atomic O adsorbate on a bare monoclinic ZrO₂(001) slab, 0.93 adsorbates per nm² by r2SCAN+rVV10 (remark: the surface is metastable, as it has a lower form) -> net Bader charge of the adsorbate -0.69 e, E_vac(after adsorption) − E_vac(before adsorption) 0.11 eV, absolute Hirshfeld spin moment of the adsorbate 0.00 Bohr magnetons
Co in P63/mmc, free-standing 1.39 nm thick (0001) film, 7 atomic layers by r2SCAN on rescaled PBEsol geometries (remark: not checked against measurements) -> per-atom excess energy E_exc vs. bulk (0 K) 0.210 eV atom⁻¹, excess energy normalized by the nominal surface area at 0 K 2.21 J/m2
W (single atom) / free-standing pristine hexagonal SiO₂ bilayer by HSE06+rVV10 on r2SCAN+rVV10 geometries (remark: not checked against measurements; the top is a crossing of two electronic states; a lower site may be missing; a trap on the path costs more to leave; assumes that the spin changes freely) -> trans-sheet penetration energy barrier measured from the as-landed position 1.38 eV
InGaZnO₄ (amorphous), H atom (of a hydroxyl; nearest O at 0.989 and 1.70 Å; its O has Zn at 1.99 Å (which has 5 O), Ga at 2.01 Å (5 O), Zn at 2.25 Å (4 O)) at interstitial H (charge +1; as a hydroxyl; nearest metals Ga at 2.5 Å, Zn at 2.5 Å, Zn at 2.7 Å, Ga at 2.7 Å and Ga at 2.8 Å) by HSE06 on r2SCAN geometries (remark: such values missed their lab check, which had only other elements; a learned potential made the glass; includes a lasting rearrangement of the glass) -> ²H QCC (C_Q) 0.216 MHz, asymmetry ηQ of the quadrupole coupling tensor 0.04
Ru (0001), bare, bis(ethylcyclopentadienyl)ruthenium adsorbed on a full inhibitor layer of 2,2,6,6-tetramethyl-3,5-heptanedione (enol) (bound by Hthd → C11H19O2* + ½ H2; 1.9 per nm²), less one molecule per cell,, A = 1.57 nm² per cell by transition-state theory on rev-vdW-DF2//r2SCAN+rVV10 (remark: not checked against measurements; the inhibitors move aside, over an unknown barrier; with estimated vibrations) -> Ea(molecular desorption, 250 °C) in the Arrhenius rate law 1.24 eV, base-10 logarithm of the rate constant for desorption of the intact molecule in s⁻¹ at 150 °C 3.7, base-10 logarithm of the rate constant for desorption of the intact molecule in s⁻¹ at 250 °C 6.5, base-10 logarithm of the rate constant for desorption of the intact molecule in s⁻¹ at 350 °C 8.4
gaseous OsF, name: osmium monofluoride by r2SCAN-D4//ωB97X-D3(BJ) (remark: not checked against measurements) -> anion vertical detachment energy 2.14 eV
TiO₂/GeO₂ superlattice (rutile phase, (110) stacking), period of 3 + 1 cation planes, relaxed to zero stress by HSE06 on r2SCAN+rVV10 geometries (remark: not checked against measurements) -> energy above the phase-separated mixture of 0.75 rutile TiO₂ and 0.25 rutile GeO₂ 27.4 meV per formula unit
electron-attachment-induced cleavage of vapor-phase LaBr₂ into neutral LaBr and the atomic bromine anion by r2SCAN-D4//ωB97X-D3(BJ) (remark: not checked against measurements; a ground state's spin is unsure) -> Eth (thermochemical, 0 K) 1.27 eV